| Crystal | Symmetry | Method | Result | lab value |
|---|---|---|---|---|
| ZrTa2B6 | P6/mmm | r2SCAN | mass density 10.09 g/cm3; energy relative to competing phases 30 meV per atom; E$_{coh}$ 7.35 eV atom⁻¹; N(E$_F$) 0.21 per eV per atom | - |
| half-Heusler ZrNiBi | - | r2SCAN | mass density 9.81 g/cm3; energy relative to competing phases 88 meV per atom; E$_{coh}$ 4.58 eV atom⁻¹; N(E$_F$) 0.65 per eV per atom | - |
| ScZr$_2$N$_3$ | P$\bar{3}$m1, trigonal | PBEsol | mass density 6.44 g/cm3; energy relative to competing phases 9 meV per atom; N(E$_F$) 0.27 per eV per atom | - |
| Lu3Cu3Sb4 | I-43d | r²SCAN+rVV10 | mass density 9.62 g/cm3; energy relative to competing phases 3 meV per atom; E$_{coh}$ 4.46 eV atom⁻¹ | - |
| Mn10Ge3Si3 | P-62m | r2SCAN | mass density 6.65 g/cm3; energy relative to competing phases 13 meV per atom; E$_{coh}$ 3.89 eV atom⁻¹; N(E$_F$) 0.37 per eV per atom | - |
| Al$_2$TiO$_5$ | P$\bar{1}$, triclinic | r2SCAN | mass density 4.05 g/cm3; energy relative to competing phases 16 meV per atom; E$_{coh}$ 6.56 eV atom⁻¹ | Al2TiO5 (orthorhombic, Cmcm): density 3.67 g/cm³ (298 K) |
| LiZrSe$_2$ | P$\bar{3}$m1, trigonal | r2SCAN | mass density 5.26 g/cm3; energy relative to competing phases 17 meV per atom; E$_{coh}$ 4.63 eV atom⁻¹; N(E$_F$) 0.40 per eV per atom | - |
| RbKPdP$_2$ | Cmc2$_1$, orthorhombic | r²SCAN+rVV10 | mass density 4.13 g/cm3; energy relative to competing phases 93 meV per atom; E$_{coh}$ 3.20 eV atom⁻¹ | - |
| ordered Mg$_{0.5}$Zn$_{0.5}$GeAs$_2$ | Pc, monoclinic | r²SCAN+rVV10 | mass density 4.75 g/cm3; energy relative to competing phases 24 meV per atom; E$_{coh}$ 3.25 eV atom⁻¹ | - |
| Cs$_2$BeTiO$_4$ | F$\bar{4}$3m, cubic | r2SCAN | mass density 4.92 g/cm3; energy relative to competing phases 44 meV per atom; E$_{coh}$ 5.32 eV atom⁻¹ | - |
| (NH4)3Pb3BiTe4F4 | P3m1 | optB86b-vdW | mass density 5.21 g/cm3; energy relative to competing phases 17 meV per atom | - |
| PbZr$_2$SnSe$_6$ | R$\bar{3}$, rhombohedral | r2SCAN | mass density 5.31 g/cm3; energy relative to competing phases 63 meV per atom; E$_{coh}$ 4.38 eV atom⁻¹ | - |
| SrLaSn$_2$SiP$_3$S$_{12}$ | P1, triclinic | r2SCAN | mass density 3.39 g/cm3; energy relative to competing phases 17 meV per atom; E$_{coh}$ 4.08 eV atom⁻¹ | - |
| ordered K$_{1.5}$Na$_{1.5}$Bi | P$\bar{3}$m1, trigonal | r²SCAN+rVV10 | mass density 3.45 g/cm3; energy relative to competing phases 13 meV per atom; E$_{coh}$ 1.93 eV atom⁻¹ | - |
| Hf5Se8 | C2/m | r²SCAN+rVV10 | mass density 8.42 g/cm3; energy relative to competing phases 17 meV per atom; E$_{coh}$ 5.71 eV atom⁻¹; N(E$_F$) 0.33 per eV per atom | - |
| Ca$_2$Zr$_7$O$_{16}$ | C2/m, monoclinic | r2SCAN | mass density 5.08 g/cm3; energy relative to competing phases 70 meV per atom; E$_{coh}$ 7.19 eV atom⁻¹ | - |
| GeSbAsTe | R3m | r²SCAN+rVV10 | mass density 6.10 g/cm3; energy relative to competing phases 60 meV per atom; E$_{coh}$ 3.13 eV atom⁻¹; N(E$_F$) 0.07 per eV per atom | - |
| KNdTi$_2$O$_6$ | Fm$\bar{3}$m, cubic | r²SCAN+rVV10 | mass density 5.35 g/cm3; energy relative to competing phases 38 meV per atom | - |
| LiCa$_2$Al | Fm$\bar{3}$m, cubic | r2SCAN | mass density 1.72 g/cm3; energy relative to competing phases -4 meV per atom; N(E$_F$) 0.62 per eV per atom | - |
| Zn$_2$W$_3$O$_8$ | P2$_1$3, cubic | r²SCAN+U | mass density 8.95 g/cm3; energy relative to competing phases 171 meV per atom | - |
| SiB$_4$O$_8$ | C2, monoclinic | r2SCAN | mass density 3.14 g/cm3; E$_{coh}$ 6.61 eV atom⁻¹ | - |
| C36 TaZn$_2$ | - | r2SCAN | mass density 11.87 g/cm3; energy relative to competing phases -33 meV per atom; E$_{coh}$ 3.76 eV atom⁻¹; N(E$_F$) 0.30 per eV per atom | - |
| Ba3P2 | I-42d | r²SCAN+rVV10 | mass density 4.50 g/cm3; energy relative to competing phases -26 meV per atom; E$_{coh}$ 4.01 eV atom⁻¹ | - |
| Li3NiIr5Zn | Amm2 | r2SCAN | mass density 14.06 g/cm3; energy relative to competing phases 103 meV per atom; E$_{coh}$ 4.79 eV atom⁻¹; N(E$_F$) 0.82 per eV per atom | - |
| Mn$_6$Ti$_5$Ge$_7$O$_{30}$ | P$\bar{1}$, triclinic | r²SCAN+U | mass density 4.79 g/cm3; energy relative to competing phases 27 meV per atom | - |
| Gd$_4$W$_4$SiO$_{20}$ | I4$_1$/a, tetragonal | r2SCAN | mass density 7.53 g/cm3; energy relative to competing phases 10 meV per atom; E$_{coh}$ 6.75 eV atom⁻¹ | - |
| CaB2C16 | Cm | r2SCAN | mass density 1.92 g/cm3; energy relative to competing phases 39 meV per atom; E$_{coh}$ 7.25 eV atom⁻¹; N(E$_F$) 0.01 per eV per atom | - |
| Lu$_2$Sc$_6$MgIr$_9$ | R$\bar{3}$, rhombohedral | r2SCAN | mass density 13.04 g/cm3; energy relative to competing phases 12 meV per atom; E$_{coh}$ 6.50 eV atom⁻¹; N(E$_F$) 0.18 per eV per atom | - |
| Na2Cu3Se3 | Cmcm | r²SCAN+rVV10 | mass density 4.53 g/cm3; energy relative to competing phases 102 meV per atom; E$_{coh}$ 3.38 eV atom⁻¹; N(E$_F$) 0.22 per eV per atom | - |
| CaGeN$_2$ | Pna2$_1$, orthorhombic | r2SCAN | mass density 4.31 g/cm3; energy relative to competing phases 15 meV per atom; E$_{coh}$ 4.66 eV atom⁻¹ | - |
| Sc$_2$O | Pn$\bar{3}$m, cubic | r²SCAN+rVV10 | mass density 3.19 g/cm3; energy relative to competing phases 200 meV per atom; E$_{coh}$ 5.75 eV atom⁻¹; N(E$_F$) 0.82 per eV per atom | - |
| Li2NiSnO4 | P2/m | r²SCAN+U | mass density 5.43 g/cm3; energy relative to competing phases 20 meV per atom | - |